DFT results

crystal & case & functional & remark & E$_a$(molecular desorption, 250 °C) in the Arrhenius rate law [eV] & log10[k$_{des}$,mol (s⁻¹)] at 150 °C & log10[k$_{des}$,mol (s⁻¹)] at 250 °C & log10[k$_{des}$,mol (s⁻¹)] at 350 °C & log10[k$_{des}$,mol (s⁻¹)] at 450 °C \\
\hline
amorphous SiO$_2$ with a methylated surface, used as a model of SiOCH, having 2.8 Si-CH$_3$ and 1.4 OH per square nanometer & WCl5 adsorbed, lateral cell area: 1.45 nm² & transition-state theory on HSE06-D3(BJ)//r²SCAN+rVV10 & not checked against measurements; one patch of a glass that a learned potential made; the slab may have a lower form & 0.92 & 6.7 & 8.8 & 10.2 & 11.2 \\